Simulation summary

## cubic ScF$_3$ (110) on orthorhombic MoO$_3$ (100)
r²SCAN+rVV10 results
work of separation: 0.374 J/m²
shortest distance across: 2.39 Å
interface dipole: 0.668 eV

## (10$\bar{1}$2) ZnCr$_4$AsS$_4$ surface (P3m1)
r²SCAN results
surface energy: 0.61 J/m²

## In$_{0.3125}$Ga$_{0.6875}$As/Al$_{0.1875}$Ga$_{0.8125}$As$_{0.4375}$Sb$_{0.5625}$, (001) orientation, at the in-plane lattice constant of In$_{0.375}$Al$_{0.625}$As
HSE06 with spin–orbit coupling results
electron barrier from the first layer into the second: 0.677 eV
hole barrier from the first layer into the second: -0.398 eV
calculated first layer's gap: 0.719 eV
calculated second layer's gap: 0.997 eV

## cubic NiAl (111) on rhombohedral LaAlO$_3$ (0001)
r²SCAN+rVV10 results
remark: this method failed a lab check: work of separation
work of separation: 1.53 J/m²

## interface between Cr (110) and ZrO$_2$ (100) (polar orthorhombic hafnia type)
r²SCAN+rVV10 results
remark: this method failed a lab check: a work of adhesion's change between two substrates
work of separation: 2.20 J/m²
work of adhesion (at most twice the metal's surface energy): 2.20 J/m²
contact angle: 107 degrees

## In0.75Al0.25As/AlAs0.25Sb0.75 on In0.875Al0.125As(001)
HSE06 with spin–orbit coupling results
electron barrier from the first layer into the second: 0.916 eV
hole barrier from the first layer into the second: -0.208 eV
calculated first layer's gap: 0.766 eV
calculated second layer's gap: 1.47 eV

## tetragonal ZnF$_2$ (100)/tetragonal AlInP$_2$ (112) [zincblende (110)] interface
r²SCAN+rVV10 with HSE06 band edges results
valence offset (film less substrate): -4.73 eV
conduction offset (film less substrate): -0.766 eV

## hexagonal MoP (10$\bar{1}$1) on tetragonal BaTe$_3$ (100)
r²SCAN+rVV10 results
remark: this method failed a lab check: work of separation
work of separation: 1.70 J/m²

## Ca4Bi2O9 (P-3c1)
r²SCAN, harmonic results
lowest optical phonon at Γ (negative if imaginary) by r2SCAN: 65 cm⁻¹
highest phonon at Γ without the LO shift by r2SCAN: 604 cm⁻¹
lowest phonon among the waves that double the cell (negative if imaginary) by r2SCAN: 33 cm⁻¹
most imaginary phonon (negative, or 0 if there is none) by r2SCAN: 0 cm⁻¹
top of the phonon spectrum by r2SCAN: 611 cm⁻¹
mean phonon frequency by r2SCAN: 313 cm⁻¹

## HfO$_2$/AuCo interface
r²SCAN results
remark: a learned potential made the glass; this method failed a lab check: effective work function on HfO₂
effective work function: 4.64 eV

## Pbam Bi2Al4O9(001) on P-43m Cu3NbSe4(100)
r²SCAN+rVV10 with HSE06 band edges results
valence offset (film less substrate): -1.33 eV
conduction offset (film less substrate): 0.386 eV

## Fm-3m RbCl(100) on Immm RbO(011)
r²SCAN+rVV10 with HSE06 band edges results
valence offset (film less substrate): -3.76 eV
conduction offset (film less substrate): -0.963 eV